We ran r2SCAN+D3(BJ) on rock-salt ScSe (110) in Fm-3m (21.0 Å thin film) and found that its density of states within about 0.2 eV of the Fermi level is 0.618 states/eV per atom.
We ran PET-OMAD-S (machine-learned potential) on neutral V_Si (site 3 of 3) in tetragonal Ca2Pt3ZnSi4 in P-4m2 (40-atom supercell, elemental reference states) and found that its formation energy is 1.78 eV.
When a sheet of AlSCl in P3m1 (1 layer) is calculated with r2SCAN+D3(BJ) (remark: doubtful), the ionization energy is 8.17 eV.
When the (110) surface of Sc4RhPd3 in P4/mmm (4.5 Å film) is calculated with r2SCAN, the mean distance to the nearest neighbour is 2.647 Å, the distance between the film's outermost nuclei is 2.362 Å and the shortest distance between two atoms is 2.606 Å.
We ran r2SCAN on Au_Ni in hexagonal NiCo2Ge2 in P-6m2 (on 1 of 6 sublattice sites) (remark: not the ground state) and found that its lattice constant a is 3.942 Å, its lattice constant c is 4.972 Å, its mean distance from the doped site to its 11 nearest neighbours is 2.638 Å and its change in volume per atom is 4.342 %.
We ran r2SCAN+D3(BJ) on monoclinic IrSnS4 in P2/m and found that its formation energy is -0.54 eV/atom.
When monoclinic CsAuTe2Se (010) in C2/c (13.2 Å thin film) is calculated with HSE06, the theoretical smallest direct gap is 1.550 eV.
When monoclinic Ca2Ti3O8 in C2/m is calculated with HSE06, the volume is 12.3 Å³/atom.
We ran HSE06 on monoclinic Ge2SnTe4 (110) in C2/m (15.5 Å thin film) and found that its theoretical band gap is 0.00 eV.
We ran PBEsol on hexagonal Ag5Se (10-10) in P-62m (8.7 Å thin film) and found that its mean distance to the nearest neighbour is 2.668 Å, its distance between the film's outermost nuclei is 7.045 Å and its shortest distance between two atoms is 2.504 Å.
We ran PBEsol on neutral S_i in trigonal PtTiNb2S8 in P3m1 (36-atom supercell, elemental reference states) (remark: doubtful: it includes the strain energy of another functional's geometry) and found that its formation energy is 1.27 eV.
We ran HSE06 on In substituting for Be in Be2Zn2STe3 in P-4m2 (1 in 8) (remark: doubtful: it includes the strain energy of another functional's geometry) and found that its substitution energy is 1.22 eV.
When Hf_Nb (next to 12 Co, 1 Nb and 3 W) in trigonal TaNb2WCo8 in P3m1 (on 1 of 6 sublattice sites) is calculated with BEEF-vdW (remark: doubtful: it includes the strain energy of another functional's geometry), the substitution energy is -0.45 eV.
When orthorhombic Hg2SeTe (100) in Pmn2_1 (9.0 Å thin film) is calculated with mBEEF, the ionization energy is 5.42 eV.
We ran r2SCAN+D3(BJ) on orthorhombic Ba2SnBi2 (001) in Immm (10.2 Å thin film) and found that its density of states within about 0.2 eV of the Fermi level is 0.523 states/eV per atom.
When neutral Pd_Fe in orthorhombic Fe2Pd6Au in Fmmm (27-atom supercell, elemental reference states) is calculated with PET-OMat-S (machine-learned potential), the formation energy is 0.05 eV.
When orthorhombic Ni2SnAs (001) in Pmmn (19.5 Å thin film) is calculated with HSE06, the density of states within about 0.2 eV of the Fermi level is 0.379 states/eV per atom.
We ran EV93 on Cu3AsSe4 in P-43m and found that its density of states within about 0.4 eV of the Fermi level is 0.438 states/eV per atom.
We ran PBEsol on monoclinic Zr2TiPdNi3P4 in Pm and found that its volume is 14.4 Å³/atom.
When tetragonal Ta2Ru3IrAl2 (110) in P4mm (6.5 Å thin film) is calculated with PBEsol, the work function is 4.78 eV.
When neutral In_Ba in tetragonal BaInP in P4/nmm (24-atom simulation cell) is calculated with LDA (remark: doubtful: the average over energy may be far from the value at the Fermi level itself, and can even change the other way), the density of states within about 0.4 eV of the Fermi level is 0.321 states/eV per atom.
We ran HSE06 on Sn_Ga (site 5 of 7) in monoclinic Ga7AlSb8 in Cm (on 1 of 21 sublattice sites) and found that its theoretical widest gap near the Fermi level is 0.541 eV and its theoretical gap between filled and empty levels is 0.000 eV.
We ran HSE06 on orthorhombic Sc2In2GaN5 (010) in Immm (6.8 Å thin film) and found that its ionization energy is 4.55 eV.
When the (10-10) surface of Sc2BiSe in R-3m (3.4 Å film) is calculated with r2SCAN, the surface energy is 0.96 J/m2.
We ran TM on hexagonal TiNb2Zn6 (10-10) in P6/mmm (12.6 Å thin film) (remark: doubtful: it includes the strain energy of another functional's geometry) and found that its surface energy is 2.14 J/m2.
When cubic MgLaCuZn (110) in F-43m (12.2 Å thin film) is calculated with PBEsol, the work function is 3.02 eV.
When orthorhombic Sr2Ir2CuSi3 (010) in Amm2 (8.4 Å thin film) is calculated with HSE06 (remark: doubtful: it includes the strain energy of another functional's geometry), the surface energy is 1.32 J/m2.
When neutral V_Pt (site 2 of 4) in tetragonal Ti2Pt9In in P4/mmm (24-atom simulation cell) is calculated with r2SCAN+SOC, the density of states within about 0.4 eV of the Fermi level is 0.388 states/eV per atom.
We ran HSE12 on rhombohedral LiDySe2 in R-3m and found that its largest spin moment on one atom is 4.899 μB.
When neutral V_Cl in trigonal La2PbCl2 in P-3m1 (30-atom simulation cell) is calculated with MS0, the net spin moment of the cell is 1.001 μB and the largest spin moment on one atom is 0.061 μB.
We ran r2SCAN on tetragonal Ga2BAs3 (100) in I-4m2 (3.8 Å thin film) and found that its theoretical smallest direct gap is 1.468 eV.
We ran HISS on the (101) surface of Sr5AgZn4 in P4/mmm (14.9 Å film) and found that its work function is 3.01 eV.